Computed values

Calculations on InO3P in Cmc2_1, no. 36 with BLYP yield a calculated band gap of 2.72 eV.